Computed values

* BaSWO6 in P3, no. 143: RPA@r²SCAN (remark: doubtful: it includes the strain energy of another functional's geometry) E_form -2.2 eV per atom